When TiMo5Ge2 (P-4m2) is calculated with SevenNet-0 (machine-learned potential), the bulk modulus is 224 GPa. We ran HSE06 on VMo6Cr (Cmmm) and found that its bulk modulus is 277 GPa.